crystal & case & method & remark & electric quadrupole coupling constant C_Q of the O-17 nucleus [MHz] \\
\hline
amorphous InGaZnO4 of low density (4.75 g/cm³) & O atom (bonded to 1 In and 2 Ga; 3.08 Å from the defect) at an O vacancy (charge 0; the missing O was bonded to 1 In, 1 Ga and 1 Zn; nearest metals In at 1.7 Å, Ga at 1.7 Å, Zn at 2.4 Å, Ga at 3.0 Å and Zn at 3.7 Å) & LAK on r²SCAN geometries & such values missed their lab check; a learned potential made the glass & 4.26 \\